DFT results

Crystal; Symmetry; System; Theory; Shear elastic modulus [GPa]; Tensile modulus [GPa]
AlCrSi; P4/nmm, #129; -; r2SCAN; 137; 322
Hg3Cs2S4; C2/c, #15; spin polarisation off; r2SCAN+rVV10; 9; 23
CsZn2BO3Cl2; R32, #155; -; r2SCAN+rVV10; 12; 34
CsAsTeO6; Imma, #74; -; r2SCAN; 105; 253
Pt5La; P6/mmm, #191; -; PBE; 72; 191
anti-Th3P4-type La4Sb3; -; -; r2SCAN; 28; 71
RbNaCrO4; I-4; -; r2SCAN; 9; 23
defect chalcopyrite cadmium indium telluride; I-4, #82; -; r2SCAN+rVV10; 15; 38